DFT results

Formula	Symmetry	Case	Theory	Substitution energy [eV]
La2MnIr3	R-3m	Ru substituting for Ir, 1 in 12	GGA-PBEsol	0.97